According to DD-RSH-CAM, the point defect Cr_Ga in α-gallia (remark: this method missed its lab check on levels) has a zero-phonon transition energy for electron capture by the q = +1 defect of 4.31 eV, a relaxation energy for electron capture in charge state +1 of 1.21 eV, a mean phonon energy ħω for electron capture at q = +1 of 83 meV, a S (Huang–Rhys, lower bound) for e⁻ capture at q = +1 of 14.6, a classical barrier for electron capture by multiphonon emission at a center of charge +1 of 1.99 eV and a luminescence band maximum for radiative capture of an electron by the defect with charge +1 of 3.10 eV.
According to r2SCAN with HSE06 band edges + a polaron self-interaction correction, the point defect Na_i in ordered Hf0.5Zr0.5O2 in P2_1, No. 4 (ordered alloy) (remark: the carriers may be the host's own; a lower state may be missing) has an E_ZPL (hole capture, initial charge 0) of 4.89 eV, a lattice relaxation energy for hole capture by the 0 charge state of 1.02 eV, an avg. phonon energy (h⁺ capture at q = 0) of 62 meV, a lower bound on the HR factor for hole capture at charge 0 of 16.5, a crossing-point barrier for nonradiative multiphonon hole capture by the center in charge state 0 of 3.67 eV and an emission bandwidth at room temperature for hole capture by a center of charge 0 of 0.65 eV.
At the r2SCAN with HSE06 band edges + a polaron self-interaction correction level, the point defect Sc_Si in alpha-quartz silicon(IV) oxide (remark: this method missed its lab check on levels) shows a zero-phonon transition energy for electron capture by the q = 0 defect of 5.25 eV, a relaxation energy for electron capture in charge state 0 of 1.39 eV, a mean phonon energy ħω for electron capture at q = 0 of 82 meV, a S (Huang–Rhys, lower bound) for e⁻ capture at q = 0 of 16.8, a classical barrier for electron capture by multiphonon emission at a center of charge 0 of 2.69 eV and an emission FWHM at room temperature for electron capture in charge state 0 of 0.83 eV.
According to r2SCAN+rVV10 with HSE06 band edges, the point defect Ni_i in molybdenite (molybdenum(IV) sulfide) in P6_3/mmc, No. 194 (remark: a lower state may be missing) has a zero-phonon transition energy for electron capture by the q = +1 defect of 1.29 eV, a relaxation energy for electron capture in charge state +1 of 0.03 eV and an emission FWHM at room temperature for electron capture in charge state +1 of 0.09 eV.
According to HSE06, the point defect Ar_i in t-zirconium oxide (remark: a lower state may be missing; the carriers may be the host's own; this method missed its lab check on levels) has an E_ZPL (hole capture, initial charge -1) of 5.38 eV, a lattice relaxation energy for hole capture by the -1 charge state of 0.45 eV, an avg. phonon energy (h⁺ capture at q = -1) of 75 meV, a lower bound on the HR factor for hole capture at charge -1 of 6.0, a crossing-point barrier for nonradiative multiphonon hole capture by the center in charge state -1 of 13.51 eV and an emission peak energy for radiative hole capture in charge state -1 of 4.93 eV.
At the HSE06 level, the point defect Fe_C in 4H-carborundum (site 2a, first coordination shell 4 × Si, average site–Si distance 1.89 Å) (remark: this method missed its lab check on levels) shows an E_ZPL (hole capture, initial charge 0) of 1.89 eV, a lattice relaxation energy for hole capture by the 0 charge state of 0.50 eV, an avg. phonon energy (h⁺ capture at q = 0) of 71 meV, a lower bound on the HR factor for hole capture at charge 0 of 7.1, a crossing-point barrier for nonradiative multiphonon hole capture by the center in charge state 0 of 0.95 eV and an emission peak energy for radiative hole capture in charge state 0 of 1.39 eV.
According to r2SCAN with HSE06 band edges, the point defect As_i in YAG (yttrium aluminium garnet) (remark: a lower state may be missing; an unsure finite-size correction) has a zero-phonon transition energy for electron capture by the q = +5 defect of 4.40 eV, a relaxation energy for electron capture in charge state +5 of 2.54 eV, a mean phonon energy ħω for electron capture at q = +5 of 53 meV, a classical barrier for electron capture by multiphonon emission at a center of charge +5 of 0.34 eV and an emission FWHM at room temperature for electron capture in charge state +5 of 0.98 eV.
According to DD-RSH-CAM, the point defect Hf_Si in elemental silicon (remark: not converged with the cell's size; a charge may not be stable) has a zero-phonon transition energy for electron capture by the q = +1 defect of 0.93 eV, a relaxation energy for electron capture in charge state +1 of 0.18 eV, a mean phonon energy ħω for electron capture at q = +1 of 34 meV, a S (Huang–Rhys, lower bound) for e⁻ capture at q = +1 of 5.2, a classical barrier for electron capture by multiphonon emission at a center of charge +1 of 0.80 eV and a luminescence band maximum for radiative capture of an electron by the defect with charge +1 of 0.75 eV.
At the r2SCAN with HSE06 band edges level, the point defect Ru_i in c-indium sesquioxide (remark: a lower state may be missing; an unsure finite-size correction) shows an E_ZPL (hole capture, initial charge +2) of 1.52 eV, a lattice relaxation energy for hole capture by the +2 charge state of 0.64 eV, an avg. phonon energy (h⁺ capture at q = +2) of 53 meV, a lower bound on the HR factor for hole capture at charge +2 of 11.9, a crossing-point barrier for nonradiative multiphonon hole capture by the center in charge state +2 of 0.30 eV and an emission bandwidth at room temperature for hole capture by a center of charge +2 of 0.49 eV.
At the r2SCAN with HSE06 band edges level, the point defect Pd_i in sinoite (disilicon dinitride oxide) (remark: a lower state may be missing) shows a zero-phonon transition energy for electron capture by the q = +1 defect of 4.07 eV, a relaxation energy for electron capture in charge state +1 of 1.18 eV, a mean phonon energy ħω for electron capture at q = +1 of 67 meV, a classical barrier for electron capture by multiphonon emission at a center of charge +1 of 1.76 eV and an emission FWHM at room temperature for electron capture in charge state +1 of 0.71 eV.
According to r2SCAN+rVV10 with HSE06 band edges, the point defect H_As in ordered In0.75Al0.25As in P-43m, No. 215 (ordered alloy) has an E_ZPL (hole capture, initial charge +1) of 0.61 eV, a lattice relaxation energy for hole capture by the +1 charge state of 0.78 eV, an avg. phonon energy (h⁺ capture at q = +1) of 37 meV and a crossing-point barrier for nonradiative multiphonon hole capture by the center in charge state +1 of 0.01 eV.
According to r2SCAN with HSE06 band edges, the point defect Ag_i in β-trisilicon tetranitride (remark: a lower state may be missing; a charge may not be stable) has an E_ZPL (hole capture, initial charge 0) of 4.46 eV, a lattice relaxation energy for hole capture by the 0 charge state of 0.87 eV, an avg. phonon energy (h⁺ capture at q = 0) of 78 meV, a lower bound on the HR factor for hole capture at charge 0 of 11.3, a crossing-point barrier for nonradiative multiphonon hole capture by the center in charge state 0 of 3.68 eV and an emission bandwidth at room temperature for hole capture by a center of charge 0 of 0.64 eV.
At the HSE06 level, the point defect C_i in ordered Ge0.25Si0.75 in P-4m2, No. 115 (ordered alloy) (remark: a lower state may be missing; this method missed its lab check on levels) shows a zero-phonon transition energy for electron capture by the q = +1 defect of 0.75 eV, a relaxation energy for electron capture in charge state +1 of 0.10 eV, a mean phonon energy ħω for electron capture at q = +1 of 57 meV, a S (Huang–Rhys, lower bound) for e⁻ capture at q = +1 of 1.7, a classical barrier for electron capture by multiphonon emission at a center of charge +1 of 1.09 eV and a luminescence band maximum for radiative capture of an electron by the defect with charge +1 of 0.65 eV.
At the r2SCAN with HSE06 band edges level, the point defect As_i in tetragonal barium titanium oxide in P4mm, No. 99 (remark: the perfect host is probably unstable at 0 K; a lower state may be missing; a charge may not be stable) shows a zero-phonon transition energy for electron capture by the q = +4 defect of 1.99 eV, a relaxation energy for electron capture in charge state +4 of 1.17 eV, a mean phonon energy ħω for electron capture at q = +4 of 68 meV, a S (Huang–Rhys, lower bound) for e⁻ capture at q = +4 of 17.3, a classical barrier for electron capture by multiphonon emission at a center of charge +4 of 0.14 eV and an emission FWHM at room temperature for electron capture in charge state +4 of 0.71 eV.
According to HSE06, the point defect La_Al in magnesium aluminium oxide spinel has a zero-phonon transition energy for electron capture by the q = +1 defect of 6.67 eV, a relaxation energy for electron capture in charge state +1 of 0.88 eV, a mean phonon energy ħω for electron capture at q = +1 of 75 meV, a S (Huang–Rhys, lower bound) for e⁻ capture at q = +1 of 11.7, a classical barrier for electron capture by multiphonon emission at a center of charge +1 of 9.47 eV and a luminescence band maximum for radiative capture of an electron by the defect with charge +1 of 5.79 eV.
At the DD-RSH-CAM level, Ag on Sn's site in Zn2SnO4 in P4122 shows a zero-phonon transition energy for electron capture by the q = 0 defect of 2.54 eV, a relaxation energy for electron capture in charge state 0 of 1.12 eV, a mean phonon energy ħω for electron capture at q = 0 of 68 meV, a S (Huang–Rhys, lower bound) for e⁻ capture at q = 0 of 16.6, a classical barrier for electron capture by multiphonon emission at a center of charge 0 of 0.45 eV and a luminescence band maximum for radiative capture of an electron by the defect with charge 0 of 1.42 eV.
At the r2SCAN+rVV10 with HSE06 band edges level, interstitial Mo in zinc-blende GaSb in F-43m (remark: an unsure finite-size correction; a lower state may be missing) shows a zero-phonon transition energy for electron capture by the q = +1 defect of 0.49 eV, a relaxation energy for electron capture in charge state +1 of 0.11 eV, a mean phonon energy ħω for electron capture at q = +1 of 18 meV, a S (Huang–Rhys, lower bound) for e⁻ capture at q = +1 of 6.0, a classical barrier for electron capture by multiphonon emission at a center of charge +1 of 0.35 eV and an emission FWHM at room temperature for electron capture in charge state +1 of 0.18 eV.
At the DD-RSH-CAM level, the point defect C_i in tungstic oxide in P2_1/c, No. 14 (remark: a lower state may be missing; this method missed its lab check on levels) shows an E_ZPL (hole capture, initial charge +3) of 2.91 eV, a lattice relaxation energy for hole capture by the +3 charge state of 0.55 eV, an avg. phonon energy (h⁺ capture at q = +3) of 90 meV, a crossing-point barrier for nonradiative multiphonon hole capture by the center in charge state +3 of 2.55 eV, an emission peak energy for radiative hole capture in charge state +3 of 2.36 eV and an emission bandwidth at room temperature for hole capture by a center of charge +3 of 0.54 eV.
According to HSE06, the point defect Cr_i in rutile germanium oxide in P4_2/mnm, No. 136 (remark: a lower state may be missing; this method missed its lab check on levels) has an E_ZPL (hole capture, initial charge +2) of 3.09 eV, a lattice relaxation energy for hole capture by the +2 charge state of 2.00 eV, an avg. phonon energy (h⁺ capture at q = +2) of 57 meV, a lower bound on the HR factor for hole capture at charge +2 of 35.1, a crossing-point barrier for nonradiative multiphonon hole capture by the center in charge state +2 of 0.15 eV and an emission peak energy for radiative hole capture in charge state +2 of 1.09 eV.
According to r2SCAN+rVV10 with HSE06 band edges, the point defect Ti_i in aluminium antimonide (remark: a lower state may be missing; a charge may not be stable) has a zero-phonon transition energy for electron capture by the q = +2 defect of 1.53 eV, a relaxation energy for electron capture in charge state +2 of 0.10 eV, a mean phonon energy ħω for electron capture at q = +2 of 27 meV, a S (Huang–Rhys, lower bound) for e⁻ capture at q = +2 of 3.7, a classical barrier for electron capture by multiphonon emission at a center of charge +2 of 5.12 eV and an emission FWHM at room temperature for electron capture in charge state +2 of 0.18 eV.
At the DD-RSH-CAM level, P on Se's site in zinc-blende ZnSe in F-43m (remark: a lower state may be missing; this method missed its lab check on levels) shows a zero-phonon transition energy for electron capture by the q = 0 defect of 2.34 eV, a relaxation energy for electron capture in charge state 0 of 0.42 eV, a mean phonon energy ħω for electron capture at q = 0 of 28 meV, a S (Huang–Rhys, lower bound) for e⁻ capture at q = 0 of 15.1, a classical barrier for electron capture by multiphonon emission at a center of charge 0 of 2.17 eV and a luminescence band maximum for radiative capture of an electron by the defect with charge 0 of 1.92 eV.
According to HSE06, the point defect In_Ti in rutile titanium(IV) oxide in P4_2/mnm, No. 136 (remark: a lower state may be missing; a charge may not be stable; not checked against measurements) has a zero-phonon transition energy for electron capture by the q = 0 defect of 3.15 eV, a relaxation energy for electron capture in charge state 0 of 1.26 eV, a mean phonon energy ħω for electron capture at q = 0 of 57 meV, a S (Huang–Rhys, lower bound) for e⁻ capture at q = 0 of 22.0, a classical barrier for electron capture by multiphonon emission at a center of charge 0 of 0.72 eV and a luminescence band maximum for radiative capture of an electron by the defect with charge 0 of 1.90 eV.
According to DD-RSH-CAM, interstitial As in trigonal Te in P3121 (remark: an unsure finite-size correction; a lower state may be missing; a charge may not be stable; this method missed its lab check on levels) has an E_ZPL (hole capture, initial charge 0) of 0.27 eV, a lattice relaxation energy for hole capture by the 0 charge state of 0.17 eV, an avg. phonon energy (h⁺ capture at q = 0) of 9 meV, a lower bound on the HR factor for hole capture at charge 0 of 18.7 and a crossing-point barrier for nonradiative multiphonon hole capture by the center in charge state 0 of 0.01 eV.
According to DD-RSH-CAM, the point defect Mn_Ta in B-tantalum(V) oxide (remark: this method missed its lab check on levels) has an E_ZPL (hole capture, initial charge -3) of 3.40 eV, a lattice relaxation energy for hole capture by the -3 charge state of 1.44 eV, an avg. phonon energy (h⁺ capture at q = -3) of 79 meV, a lower bound on the HR factor for hole capture at charge -3 of 18.2, a crossing-point barrier for nonradiative multiphonon hole capture by the center in charge state -3 of 0.67 eV and an emission peak energy for radiative hole capture in charge state -3 of 1.96 eV.
At the r2SCAN with HSE06 band edges level, the point defect O_Ge in germanium (remark: an unsure finite-size correction; a less sure level; this method missed its lab check on levels) shows a zero-phonon transition energy for electron capture by the q = 0 defect of 0.50 eV.
At the r2SCAN with HSE06 band edges level, Sb on Zn's site in ZnInGaO4 in R3m (remark: an unsure finite-size correction; a charge may not be stable) shows an E_ZPL (hole capture, initial charge +2) of 2.21 eV, a lattice relaxation energy for hole capture by the +2 charge state of 0.95 eV, an avg. phonon energy (h⁺ capture at q = +2) of 67 meV, a lower bound on the HR factor for hole capture at charge +2 of 14.1, a crossing-point barrier for nonradiative multiphonon hole capture by the center in charge state +2 of 0.42 eV and an emission bandwidth at room temperature for hole capture by a center of charge +2 of 0.64 eV.
According to r2SCAN with HSE06 band edges, the point defect Zr_C in diamond (carbon) has a zero-phonon transition energy for electron capture by the q = +1 defect of 4.61 eV, a relaxation energy for electron capture in charge state +1 of 0.30 eV, a mean phonon energy ħω for electron capture at q = +1 of 93 meV, a S (Huang–Rhys, lower bound) for e⁻ capture at q = +1 of 3.2, a classical barrier for electron capture by multiphonon emission at a center of charge +1 of 15.53 eV and an emission FWHM at room temperature for electron capture in charge state +1 of 0.40 eV.
At the HSE06 level, the point defect Mg_Al in aluminium nitride (remark: not checked against measurements) shows a zero-phonon transition energy for electron capture by the q = 0 defect of 4.92 eV, a relaxation energy for electron capture in charge state 0 of 0.70 eV, a mean phonon energy ħω for electron capture at q = 0 of 76 meV, a S (Huang–Rhys, lower bound) for e⁻ capture at q = 0 of 9.2, a classical barrier for electron capture by multiphonon emission at a center of charge 0 of 6.42 eV and a luminescence band maximum for radiative capture of an electron by the defect with charge 0 of 4.23 eV.
At the HSE06 level, the point defect Ta_i in ordered In0.125Al0.875N in Cm, No. 8 (ordered alloy) (remark: a lower state may be missing; this method missed its lab check on levels) shows an E_ZPL (hole capture, initial charge +2) of 2.60 eV, a lattice relaxation energy for hole capture by the +2 charge state of 0.61 eV, an avg. phonon energy (h⁺ capture at q = +2) of 81 meV, a lower bound on the HR factor for hole capture at charge +2 of 7.5, a crossing-point barrier for nonradiative multiphonon hole capture by the center in charge state +2 of 1.61 eV and an emission peak energy for radiative hole capture in charge state +2 of 1.99 eV.
According to r2SCAN with HSE06 band edges, interstitial Ru in CuAu-ordered GaAlAs2 in P-4m2 (an ordered alloy) (remark: a lower state may be missing) has a zero-phonon transition energy for electron capture by the q = +1 defect of 1.07 eV, a relaxation energy for electron capture in charge state +1 of 0.19 eV, a mean phonon energy ħω for electron capture at q = +1 of 26 meV, a S (Huang–Rhys, lower bound) for e⁻ capture at q = +1 of 7.2, a classical barrier for electron capture by multiphonon emission at a center of charge +1 of 1.04 eV and an emission FWHM at room temperature for electron capture in charge state +1 of 0.24 eV.
At the DD-RSH-CAM level, Cr on Al's site in zinc-blende AlP in F-43m (remark: this method missed its lab check on levels) shows a zero-phonon transition energy for electron capture by the q = 0 defect of 1.25 eV, a relaxation energy for electron capture in charge state 0 of 0.26 eV, a mean phonon energy ħω for electron capture at q = 0 of 43 meV, a S (Huang–Rhys, lower bound) for e⁻ capture at q = 0 of 5.9, a classical barrier for electron capture by multiphonon emission at a center of charge 0 of 0.96 eV and a luminescence band maximum for radiative capture of an electron by the defect with charge 0 of 0.99 eV.
At the DD-RSH-CAM level, the point defect N_F in calcium difluoride in Fm-3m, No. 225 shows a zero-phonon transition energy for electron capture by the q = +1 defect of 7.29 eV, a relaxation energy for electron capture in charge state +1 of 6.39 eV, a mean phonon energy ħω for electron capture at q = +1 of 71 meV, a S (Huang–Rhys, lower bound) for e⁻ capture at q = +1 of 90.4 and a classical barrier for electron capture by multiphonon emission at a center of charge +1 of 0.03 eV.